Simulation summary

When a free-standing [111] nanowire (d = 0.81 nm) of OsAl (Pm-3m, No. 221) (20 atoms per repeat, as Al10Os10) is calculated with RPBE on rescaled r2SCAN geometries (remark: this method missed its lab check on elements' work functions; partly reconstructed from the ideal cut), the work function is 4.66 eV. We ran RPBE on rescaled r2SCAN geometries on a freestanding (01-11) thin film (t = 0.7 nm) of ditantalum nitride (P-3m1, No. 164) (9 atomic layers, both faces Ta-terminated and cut 0.18 Å above the next N layer) (remark: this method missed its lab check on elements' work functions) and found that its work function is 3.64 eV. When a freestanding (112) thin film (t = 0.66 nm) of niobium phosphide (I41md, No. 109) (6 atomic layers, unlike faces with the top one Nb-terminated, with 3.4 H atoms/nm² adsorbed in an ordered layer on the top face) is calculated with PBEsol on rescaled r2SCAN geometries (remark: this method missed its lab check on elements' work functions), the work function (mean of the top and bottom faces) is 4.32 eV. We ran rev-vdW-DF2 on an adlayer of CN on Ir(100) (1.19 nm² cell) (remark: lies above a mixture of thinner and denser layers in rev-vdW-DF2) and found that its work function (10.9 per nm²) is 8.63 eV and its mean Bader charge per adsorbate (10.9 per nm²) is -0.34 e. We ran rev-vdW-DF2 on an adlayer of CH3O on Al/Cu-terminated θ-CuAl2(101) (1.41 nm² cell) and found that its work function (0.7 per nm²) is 4.34 eV, its mean Bader charge per adsorbate (0.7 per nm²) is -0.81 e, its work function (7.1 per nm²) is 2.73 eV and its mean Bader charge per adsorbate (7.1 per nm²) is -0.90 e. When a freestanding (101) thin film (t = 1.83 nm) of titanium trialuminide (I4/mmm, No. 139) (D022 structure, 21 atomic layers, both faces Al-terminated and cut 0.87 Å above the next Al layer) is calculated with PBEsol on rescaled r2SCAN geometries (remark: this method missed its lab check on elements' work functions), the work function is 4.05 eV. We ran rev-vdW-DF2 on an adlayer of Me-amd on Al/Cu-terminated η2-CuAl(001) (axes b < c < a) (1.48 nm² cell, Me-amd: N,N'-dimethylacetamidinate) and found that its work function (2.7 per nm²) is 2.17 eV, its mean Bader charge per adsorbate (2.7 per nm²) is -0.98 e, its work function (3.4 per nm²) is 1.98 eV and its mean Bader charge per adsorbate (3.4 per nm²) is -0.99 e. When initially bare Au(100), after adsorbing 17.8 S per nm² (1.34 nm² cell) is calculated with RPBE//r2SCAN+rVV10 (remark: a rebuilt layer, which a real surface needn't reach; r2SCAN+rVV10 missed its lab check on level shifts), the work function is 5.65 eV and the change in work function from the unmodified surface is 0.80 eV. We ran PBEsol on rescaled r2SCAN geometries on a freestanding (100) thin film (t = 0.9 nm) of hafnium nitride (Fm-3m, No. 225) (4 atomic layers) (remark: this method missed its lab check on elements' work functions) and found that its work function is 2.26 eV. When a free-standing 0.73 nm thick (100) film of OsSi (Pm-3m) (5 atomic layers, both faces Si-terminated) is calculated with r²SCAN (remark: this method missed its lab check on elements' work functions; magnetic here, unlike the bulk, perhaps spuriously), the work function is 5.11 eV. We ran r2SCAN+rVV10 on the (2×1) O/W(110) surface (1/2 ML O in 3-fold hollows) with an additional 10.6 adsorbed F per nm² (1.13 nm² cell) (remark: a rebuilt layer, which a real surface needn't reach; this method missed its lab check on level shifts) and found that its work function is 6.08 eV and its change in work function from the unmodified surface is 0.96 eV. When N-adsorbed Rh(111) (θ = 5.4 N/nm², initially adsorbate-free surface) (0.75 nm² cell) is calculated with RPBE//r2SCAN+rVV10 (remark: r2SCAN+rVV10 missed its lab check on level shifts; r2SCAN+rVV10's magnetism here may be an artefact), the work function is 5.49 eV and the change in work function from the unmodified surface is 0.50 eV. When a free-standing [100] nanowire (d = 0.45 nm) of titanium disilicide (Cmcm, No. 63) (4 atoms per repeat, as TiSi3) is calculated with r²SCAN (remark: this method missed its lab check on elements' work functions; partly reconstructed from the ideal cut; magnetic here, unlike the bulk, perhaps spuriously), the work function is 4.06 eV. We ran r2SCAN+rVV10 on one Sc adatom on unsupported monolayer graphene bearing a divacancy in the 555-777 configuration (where it lands, in a periodic sheet of 70 atoms) and found that its work function (on the atom's side) is 3.22 eV. We ran r²SCAN on a freestanding (110) thin film (t = 1.12 nm) of trimolybdenum silicide (Pm-3n, No. 223) (13 atomic layers, both faces Si-terminated) (remark: this method missed its lab check on elements' work functions) and found that its work function is 4.59 eV. We ran r²SCAN on a free-standing [100] nanowire (d = 1.34 nm) of Ru2Al3 (I4/mmm, No. 139) (32 atoms per repeat, as Al19Ru13) (remark: this method missed its lab check on elements' work functions; magnetic here, unlike the bulk, perhaps spuriously) and found that its work function is 4.32 eV. We ran RPBE on rescaled r2SCAN geometries on a free-standing [001] nanowire (d = 0.58 nm) of hafnium disilicide (Cmcm, No. 63) (6 atoms per repeat, as Hf2Si4) (remark: this method missed its lab check on elements' work functions) and found that its work function is 4.07 eV. We ran r²SCAN on a freestanding (112) thin film (t = 0.68 nm) of niobium arsenide (I41md, No. 109) (6 atomic layers, unlike faces with the top one Nb-terminated, with 3.2 O atoms/nm² adsorbed in an ordered layer on the top face) (remark: this method missed its lab check on elements' work functions; magnetic here, unlike the bulk, perhaps spuriously) and found that its work function (mean of the top and bottom faces) is 4.63 eV. When a free-standing 3.1 nm thick (110) film of ScAl (Pm-3m) (13 atomic layers) is calculated with PBEsol on rescaled r2SCAN geometries (remark: this method missed its lab check on elements' work functions), the work function is 3.68 eV. We ran PBEsol on rescaled r2SCAN geometries on a free-standing 2.85 nm thick (001) film of TaP (I41md) (20 atomic layers, unlike faces with the top one Ta-terminated) (remark: this method missed its lab check on elements' work functions) and found that its work function (mean of the top and bottom faces) is 4.93 eV. We ran PBEsol on rescaled r2SCAN geometries on a free-standing [2-1-10] nanowire (d = 0.49 nm) of Pd2Al3 (P-3m1, No. 164) (5 atoms per repeat, as Al3Pd2) (remark: this method missed its lab check on elements' work functions; partly reconstructed from the ideal cut) and found that its work function is 3.93 eV. We ran RPBE on rescaled r2SCAN geometries on a free-standing [001] nanowire (d = 0.98 nm) of Cu3Al (Pmmn, No. 59) (with the a axis shorter than b, 28 atoms per repeat, as Al7Cu21) (remark: this method missed its lab check on elements' work functions) and found that its work function is 4.29 eV. When a free-standing 0.71 nm thick (111) film of Ag (Fm-3m) (3 atomic layers, with 6.9 O atoms/nm² adsorbed in an ordered layer on the top face) is calculated with r²SCAN (remark: this method missed its lab check on elements' work functions; magnetic here, unlike the bulk, perhaps spuriously), the work function (mean of the top and bottom faces) is 5.49 eV. We ran RPBE on rescaled r2SCAN geometries on a free-standing [110] nanowire (d = 0.58 nm) of triniobium aluminide (Pm-3n, No. 223) (11 atoms per repeat, as Al3Nb8) (remark: this method missed its lab check on elements' work functions; partly reconstructed from the ideal cut) and found that its work function is 3.49 eV.